r2SCAN+rVV10 gives wurtzite GaN alloyed with La at 8.33% of the cation sites ((0001) film, +1% biaxial strain, one Ga₄₄La₄N₄₈ SQS) a mean Born effective charge of Ga (perpendicular to c) of 2.68 e, a mean Born effective charge of Ga (along c) of 2.79 e, a mean Born effective charge of La (perpendicular to c) of 3.87 e, a mean Born effective charge of La (along c) of 4.02 e, a mean Born effective charge of N (perpendicular to c) of -2.78 e and a mean Born effective charge of N (along c) of -2.89 e.

r2SCAN-D4//ωB97X-D3(BJ) gives dissociative electron ionisation of an isolated GeF(OH) molecule into GeF⁺, neutral OH and 2 outgoing electrons (remark: not checked against measurements) a thermochemical threshold energy at 0 K of 12.19 eV.

HSE06 predicts that polar orthorhombic (Pca21) HfO2 with Yb on 12.5% of the cation sites and compensating vacancies on 3.12% of the O sites (stress-free, one quasi-random Hf28Yb4O62 cell, single domain, axis 1 the long one and 3 along the polarization as counted from fluorite) (remark: not checked against measurements) has an elastic constant C44 of 80 GPa, an elastic constant C55 of 60 GPa and an elastic constant C66 of 104 GPa.

one-shot HSE06 on r2SCAN+rVV10 orbitals and geometries gives a freestanding 10-cation-layer (2̄01) slab cleaved from bulk C2/m β-Ga₂O₃ (indices based on a 12.2 × 3.0 × 5.8 Å unit cell, bare surfaces) (remark: not checked against measurements) a surface energy (mean of both faces) of 0.95 J/m² and an energy relative to the bulk β (C2/m) phase of 132.7 meV per cation.

r2SCAN+rVV10//rev-vdW-DF2 predicts that F transfer from Al(N(CH₃)₂)2F* to the Al/Rh-terminated RhAl(110) surface to give Al(N(CH₃)₂)2* and F* (remark: this method puts whole depositions too far uphill) has a reaction energy (each species adsorbed separately) of 0.88 eV.

DD-RSH-CAM gives Co in an interstitial position (Coᵢ) in wurtzite beryllium monoxide (remark: a lower state may be missing; less sure for a partly filled d or f shell; the host's gap may be too wide; this method missed its lab check) a transition level above valence band (+1/0) of 9.23 eV, a transition level below conduction band (+1/0) of 2.45 eV, a transition level above valence band (-2/-3) of 10.54 eV and a transition level below conduction band (-2/-3) of 1.13 eV.

r2SCAN with HSE06 band edges predicts that W in an interstitial position (Wᵢ) in CuAu-ordered GaAlAs₂ in P4̄m2 (ordered alloy, under the most favorable growth conditions for the defect, Δμ_W = 0 eV relative to the elemental phase) (remark: a lower state may be missing; the defect may not keep this charge in a larger cell; not checked against measurements) has a formation energy with Fermi level at valence band top (charge -1) of 7.07 eV.

r2SCAN on HSE06 geometries predicts that O on N's site next to P on Si's site in β-Si3N4 in P63/m (charge +1, spin 1/2, on the N site with 3 Si at a mean 1.73 Å, about Cs symmetry, nucleus: Si with 4 N at 1.70 to 1.78 Å, 2.89 Å from the atom with the most spin, mean of 2 alike) (remark: this charge is never the stable one) has a net spin on the atom (in its Voronoi cell) of 0.002 electrons.

r2SCAN+rVV10 predicts that La substituting for Ga at the 180° domain wall on (213̄0) in wurtzite GaN (IDB* wall with one kink per 2.5 unit cells, moving by kink propagation, q = 0, wall area per defect 87 Å²) (remark: not checked against measurements) has a binding energy to the wall (positive if they attract) of 0.175 eV and a size of its energy difference between the two domains of 0.000 eV.

r2SCAN-D4//ωB97X-D3(BJ) predicts that the gas-phase dissociative ionization e⁻ + AlMe(OH2) → AlMe + H2O⁺ + 2 e⁻ (remark: not checked against measurements) has a thermochemical threshold energy at 0 K of 12.70 eV.

ωB97M-V//ωB97X-D3(BJ) predicts that the gas-phase dissociation Ru(allyl)Br(CO)3⁺ → Ru(allyl)(CO)3⁺ + Br (remark: not checked against measurements) has a dissociation energy at 0 K of 1.32 eV.

CCSD(T)//PBE0-D3(BJ) gives the gas-phase reaction GeH3(SH) → GeH2 + H2S (remark: not checked against measurements) an activation enthalpy at 298 K (one step) of 203.1 kJ/mol.

rev-vdW-DF2 predicts that atomic F on the Al/Ni-terminated NiAl(110) surface (the most weakly bound atom of an adsorbed layer of 10.0 F atoms/nm² (7 per cell), with the others left on the surface, most stable site) (remark: metastable, as a structure with a displaced host atom lies lower) has a largest displacement of a host atom (in the cell, from all its F atoms together) of 1.18 Å and a strain energy of the host lattice (in the cell, from all its F atoms together) of 4.08 eV.

r2SCAN + Boltzmann transport with a constant mean free path gives orthorhombic intermetallic CaNiIn₄ in Cmcm (r2SCAN-optimized geometry with lattice parameters a < c < b) (remark: this method missed its lab check) an ordinary weak-field Hall coefficient at 295 K (negative if electron-like) (field along a) of 0.989 ×10⁻¹⁰ m³/C, an ordinary weak-field Hall coefficient at 295 K (negative if electron-like) (field along b) of 1.11 ×10⁻¹⁰ m³/C, an ordinary weak-field Hall coefficient at 295 K (negative if electron-like) (field along c) of 3.61 ×10⁻¹⁰ m³/C and an ordinary weak-field Hall coefficient at 295 K (negative if electron-like) (averaged over directions) of 1.90 ×10⁻¹⁰ m³/C.

optB86b-vdW on r2SCAN geometries gives Ag on Hf's site in HfN in Fm-3m (rich limits set by the pure elements or spontaneous vacancies, ignoring other compounds) (remark: not checked against measurements) a solution energy (Hf-rich, Ag from bulk Ag) of 4.28 eV and a solution energy (N-rich, Ag from bulk Ag) of 2.62 eV.

r2SCAN-D4//PBE0-D3(BJ) predicts that the gas-phase reaction PH2Et → PH3 + C2H4 (remark: not checked against measurements) has a reaction enthalpy at 298 K of 106.5 kJ/mol.

PBE0-D3(BJ)//ωB97X-D3(BJ) gives the gas-phase dissociative electron attachment e⁻ + InCl2Br → InClBr⁻ + Cl (remark: not checked against measurements) a thermochemical threshold energy at 0 K of 0.36 eV.

r2SCAN gives h-BN-like bulk AlN (layers kept flat) with 16.7 cat.% Sc filling consecutive basal planes one at a time (relaxed lattice, Al₄₀Sc₈N₄₈ simulation cell) a lattice constant a of 3.380 Å and a lattice constant c of 4.187 Å.

a collision-limit estimate on CCSD(T)//PBE0-D3(BJ) gives the gas-phase reaction Si(iPr)4 → Si(iPr)3 + iPr (remark: not checked against measurements) a log10 of an upper bound on the high-pressure rate constant in s⁻¹ (200 °C) of -16.3, a log10 of an upper bound on the high-pressure rate constant in s⁻¹ (300 °C) of -9.7 and a log10 of an upper bound on the high-pressure rate constant in s⁻¹ (400 °C) of -5.1.

r2SCAN+rVV10 gives SiMe3Cl adsorbed on fluorinated rutile TiO2(110), with 5.2 terminal F and 5.2 bridging F per nm² (adsorbed without dissociation, 0.87/nm²) (remark: not checked against measurements; depends on the slab's thickness; the surface is metastable, as it has a lower form) an adsorption energy (negative if bound) of -0.38 eV.

HISS gives interstitial H in amorphous In-Ga-Zn oxide (In:Ga:Zn = 5:1:3) (168-atom sample no. 3, Fermi level at the conduction band minimum, against ½H2) (remark: a learned potential made the glass; the activation energy is too high, to judge by measurements) a lowest formation energy plus long-range migration barrier (charge +1) of 0.42 eV.

r2SCAN-D4/SMD//B3LYP-D4 predicts that the aqueous cleavage of the In-O bond of In(OH)F(H2O)-OIn(OH)2(H2O) (a cluster model of In2O3) by HF with H3O⁺ (3 further explicit waters, etchant at 1 mol/L, its parts already together, a path on which the metal first binds the new group) (remark: this method missed its lab check; the metal has fewer neighbors than in many solids, so may react far more easily than its film; the metal may hold too few waters; ωB97M-V's barriers on metals are below measured ones; forms with a further bridge, which can be much lower, were left out) has a Gibbs energy barrier at 25 °C (largest rise from the reactants or any minimum reached first) of 44.5 kJ/mol and a log10 of the Eyring rate per bond in s⁻¹ (25 °C, 1 mol/L of preassociated etchant) of 5.0.

RPBE//r2SCAN+rVV10 predicts that the ligand transfer F* + Sn(acac)2 → acac* + SnF(acac), which hands acac to a top Hf atom (originally bonded to 5 F and 3 O) on fluorinated monoclinic HfO2(-111), with 18.3 F per nm² (1.31 nm² cell) (remark: r2SCAN+rVV10 missed its lab check on barriers; a lower path may exist; crowded by its periodic images; the starting site has a lower form; the surface is metastable, as it has a lower form) has an activation barrier (from the adsorbed state) of 0.60 eV, a transition-state energy (relative to the separated reactants) of 1.11 eV and a reverse barrier (from the adsorbed products) of 1.93 eV.

r2SCAN predicts that interstitial H near the interfaces of Hf₀.₅Zr₀.₅O₂ over SiO₂ on Si(001) (1.5 Å into the amorphous Hf0.5Zr0.5O2 from interface 3, the second interface of SiO2 with Hf0.5Zr0.5O2, bonded to 1 O at charge +1, bonded to 1 Hf at charge -1) (remark: one site in one model; shallow levels aren't counted) has a stable charge with the Fermi level at the VBM of Si of 1 e and a stable charge with the Fermi level at the CBM of Si of -1 e.